Simulation summary

r2SCAN+rVV10 predicts that the reaction BuCCH → C6H9* + H* (by C-H scission; BuCCH = 1-hexyne) on bare Ru(0001) (1.01 nm² cell) (remark: this method missed its lab check on barriers) has an activation barrier (from the adsorbed state) of 0.62 eV and a transition-state energy (relative to the separated reactants) of -3.09 eV.
rev-vdW-DF2//r2SCAN+rVV10 gives the reaction Cu(acac)2 → Cu(acac)* + acac* (dissociative adsorption) on Ir(111) surface, no adsorbates or surface termination groups (1.02 nm² cell) (remark: r2SCAN+rVV10 missed its lab check on barriers; a higher saddle may lie on the way; a lower path may exist; crowded by its periodic images; the saddle covers only a later part of the step) an activation barrier (from the start of the path) of 0.08 eV, a transition-state energy (relative to the separated reactants) of -2.18 eV, a reverse barrier of 0.24 eV and an overall barrier (largest rise from any state to a later one) of 0.08 eV.
HSE06-D3(BJ)//r2SCAN+rVV10 predicts that the reaction C2H3O2* + NH3 → AcOH + NH2* at a full inhibitor layer of acetic acid (bound by AcOH + OH* → C2H3O2* + H2O; 0.7 per nm²) on model SiOCH: methylated a-SiO$_{2}$, 2.8 Si-CH$_{3}$ nm⁻², 1.4 OH nm⁻² (1.45 nm² cell) (remark: r2SCAN+rVV10 missed its lab check on layers' densities and losses; one patch of a glass that a learned potential made; the slab may have a lower form) has an activation barrier (from the adsorbed state) of 0.68 eV, a transition-state energy (relative to the separated reactants) of 0.33 eV, a reaction energy (from the separated reactants to the adsorbed products) of -0.15 eV, a reaction energy (from the separated reactants to the separated products) of 0.38 eV and a desorption energy of the gaseous product of 0.53 eV.
r2SCAN+rVV10 predicts that the reaction BuSH → SBu* + H* (by S-H scission; BuSH = butanethiol) on a-TiO$_{2}$ slab with 4.1 surface OH per nm² (1.46 nm² cell) (remark: this method missed its lab check on barriers; one patch of a glass that a learned potential made) has an activation barrier (from the adsorbed state) of 0.31 eV and a transition-state energy (relative to the separated reactants) of -0.81 eV.
RPBE//r2SCAN+rVV10 gives the etch step (*Si)SiF3 + HF(g) + NH3(g) → *SiH + NH3(g) + SiF4(g) (HF breaking the last Si-Si back bond, with NH3 as the proton's relay; once the site has reacted with 2 HF) on H-covered Si(110) with one adatom bound to each topmost Si (1.25 nm² cell) (remark: r2SCAN+rVV10 missed its lab check on barriers) an activation barrier (from an intermediate) of 0.09 eV, a transition-state energy (relative to the separated reactants) of 0.25 eV and an overall barrier (largest rise from any state to a later one, desorption included) of 0.75 eV.
RPBE//r2SCAN+rVV10 gives the reaction Hf(OiPr)4 → C12H27HfO4* + H* (by C-H scission, with the H going to the surface's N; Hf(OiPr)4 = tetraisopropoxohafnium) on bare TiN(100) surface (1.78 nm² cell) (remark: r2SCAN+rVV10 missed its lab check on barriers) an activation barrier (from the adsorbed state) of 1.47 eV and a transition-state energy (relative to the separated reactants) of 1.83 eV.
rev-vdW-DF2//r2SCAN+rVV10 gives the etch step (*Ge)3GeF + HF(g) + H2O(g) → (*Ge)2GeF2 + *GeH + H2O(g) (HF breaking the Ge-Ge back bond, with H2O as the proton's relay) on Ge(111), with one H on each top Ge atom (1.25 nm² cell) (remark: r2SCAN+rVV10 missed its lab check on barriers) an activation barrier (from the adsorbed state) of 2.16 eV, a transition-state energy (relative to the separated reactants) of 1.25 eV and a reverse barrier (from the adsorbed products) of 1.18 eV.
RPBE//r2SCAN+rVV10 predicts that the reaction GeH4(g) → GeH3* + H* (dissociative adsorption; GeH3 goes to the Ga atom and H to the N atom) at two bonded surface atoms (bare Ga and bare N) on clean GaN(11$\bar{2}$0) surface (1.14 nm² cell) (remark: r2SCAN+rVV10 missed its lab check on barriers) has an activation barrier (from the adsorbed state) of 0.74 eV, a transition-state energy (relative to the separated reactants) of 0.90 eV, a reverse barrier of 1.88 eV and an overall barrier (largest rise from any state to a later one) of 0.90 eV.
r2SCAN+rVV10 predicts that the reaction N-H* + SiH3(NSi2H6) → N-SiH2(NSi2H6)* + H2 on a-Si$_{3}$N$_{4}$ with 4.3 NH$_{2}$/nm² and 4.3 NH/nm² (1.16 nm² cell) (remark: this method missed its lab check on barriers; a lower path may exist; an unconfirmed saddle; its edge-sharing tetrahedra may be unusually reactive; one patch of a glass that a learned potential made; the slab has a lower form) has an activation barrier (from the adsorbed state) of 0.95 eV and a transition-state energy (relative to the separated reactants) of 0.26 eV.
RPBE//r2SCAN+rVV10 gives the etch step *MoO2 + *O → MoO3(g) (the Mo is an adatom, and takes O from the terrace) on Mo(110) with 3.6 O per nm² on its terrace (1.12 nm² cell) (remark: not checked against measurements; a lower path may exist; its electronic state is in doubt) an activation barrier of 1.34 eV, a reverse barrier (from an intermediate) of 0.30 eV and an overall barrier (largest rise from any state to a later one, desorption included) of 4.99 eV.
ωB97M-V//r2SCAN+rVV10 gives the reaction (O)2Sn(NMe2)2* + H2O → (O)2Sn(NMe2)(OH)* + HNMe2 (co-reactant's ligand exchange; following O-H* + Sn(NMe2)4 → O-Sn(NMe2)3* + HNMe2 and then O-H* + O-Sn(NMe2)3* → (O)2Sn(NMe2)2* + HNMe2; the grafted Sn is bonded to two O of the surface) on hydroxylated rutile-phase SnO$_{2}$(110) bearing 4.7 terminal and 4.7 bridging OH groups per nm² (1.29 nm² cell) (remark: r2SCAN+rVV10 missed its lab check on barriers; a lower path may exist; sensitive to the slab's thickness; the starting fragment isn't quite the equation's) an activation barrier (from the adsorbed state) of 0.68 eV, a transition-state energy (relative to the separated reactants) of -0.07 eV, a reverse barrier (from the adsorbed products) of 0.99 eV and an overall barrier (largest rise from any state to a later one, desorption included) of 0.99 eV.
r2SCAN+rVV10 gives the reaction hexyne → C6H9* + H* (by C-H scission; hexyne = 3-hexyne) on bare Cu(111) (0.88 nm² cell) (remark: this method missed its lab check on barriers) an activation barrier (from the adsorbed state) of 1.20 eV and a transition-state energy (relative to the separated reactants) of -0.71 eV.